{"formula": "AlMo4W3", "sg": "Pmmm, no. 47", "case": "on the lattice of Ta4W3Al", "xc": "HSE06", "theoretical bandgap [eV]": 0.00}
{"formula": "ZnSc4As4S", "sg": "R3m", "xc": "r²SCAN+rVV10", "formation enthalpy [eV/atom]": -1.03}